Q: What does r²SCAN give for Ta2Cr3Si in R-3m?
A: The formation energy from the elements is -0.27 eV per atom.

Q: What does r²SCAN give for Mn2CrAl in Fm-3m?
A: The Im ε_inter at ħω = 0.5 eV is 30, the Im ε_inter at ħω = 0.75 eV is 20, the Im ε_inter at ħω = 1 eV is 15, the Im ε_inter at ħω = 1.25 eV is 28, the Im ε_inter at ħω = 1.5 eV is 27 and the Im ε_inter at ħω = 2 eV is 10.

Q: What does r²SCAN give for La7VO7Se5 in Cmcm?
A: The V–O nearest-neighbor distance is 1.96 angstrom, the La–O nearest-neighbor distance is 2.32 angstrom, the V–Se nearest-neighbor distance is 2.71 angstrom and the La–Se nearest-neighbor distance is 3.08 angstrom.

Task: estimate the r²SCAN result for Ca2EuTaO6 in Pc.
Answer: mean net atomic charge of Ca from Bader analysis 1.59 e, mean net atomic charge of Eu from Bader analysis 2.08 e, mean net atomic charge of Ta from Bader analysis 2.99 e and mean net atomic charge of O from Bader analysis -1.37 e

Q: What does r²SCAN give for Mg3Au4Zn4 in Immm?
A: The mean net atomic charge of Mg from Bader analysis is 1.61 e, the mean net atomic charge of Au from Bader analysis is -1.45 e and the mean net atomic charge of Zn from Bader analysis is 0.24 e.

Task: estimate the r²SCAN+U result for CsVMo2O8 in P-3m1.
Answer: electric field gradient V_zz at Cs -3.19 ×10²¹ V/m², electric field gradient asymmetry η at the cesium nucleus 0.01, abs(C_Q) for Cs 0.265 MHz, highest Cs NQR frequency 0.057 MHz, electric field gradient V_zz at V 7.85 ×10²¹ V/m² and electric field gradient asymmetry η at the vanadium nucleus 0.08

Task: estimate the r²SCAN+rVV10 result for C6H8Be2F6N4 in C2/c.
Answer: linear pressure coefficient of E_g -10.6 meV/GPa, calculated hydrostatic deformation potential of the gap (dE_g/dlnV) 0.27 eV, calculated volume deformation potential of the minimum direct band gap 0.44 eV and bulk modulus B 25.6 GPa

Task: estimate the GW (G0W0@HSE06) result for titanous fluoride in Cmmm.
Answer: calculated direct gap E_g^dir 5.37 eV, calculated band gap including spin-orbit coupling 5.31 eV, quasi-particle pole strength at the valence band top 0.80 and QP renormalization factor Z_CBM 0.80